Calculated properties

Crystal	Symmetry	Case	Theory	Result
SrGeF	R-3m	+2.25% shear, axes [1-100] and [11-20]	PET-MAD-S 1.6 (machine-learned potential)	strain energy Es 1.383 meV atom⁻¹; σ_shear 0.901 GPa
ordered Ta0.3Nb0.7	C2/m	(010) plane strained biaxially by +0.5%	PET-MAD-S 1.6 (machine-learned potential)	strain energy Es 0.255 meV atom⁻¹; mean biaxial stress (tension positive) 0.459 GPa
Ca2PdCuP2	P-6m2	(0001) plane strained biaxially by -1%	PET-OMAD-S (machine-learned potential)	strain energy Es 2.867 meV atom⁻¹; mean biaxial stress (tension positive) -2.481 GPa
Pb3CdSSe3	P4mm	-1% biaxial strain in the (001) plane	GGA-PBEsol	strain energy Es 2.642 meV atom⁻¹; mean biaxial stress (tension positive) -1.557 GPa